First-principles data

## Ru-on-Ru(10-15) thermal ALD with a Ru(C$_6$H$_6$)(η⁴-1,3-C6H8) half-cycle followed by the O$_3$ half-cycle, doses: 10 Pa for 2 s then 100 Pa for 10 s, with 5 s purges, chd: 1,3-cyclohexadiene
a mean-field microkinetic model on optB88-vdW//rev-vdW-DF2 (worse than guessing on published processes) results
remark: this model missed its lab check; every site acts as a step edge in the model; the precursor already loosens a ligand as it lands; the model has no sink for the precursor's carbon, so any that stays limits growth; saturation is unsure, as dense layers rebuild the surface; unlimited, CVD-like growth from an endless supply of gas, with solid C favoured
net Ru growth per cycle at 400 °C: 99 atoms/nm²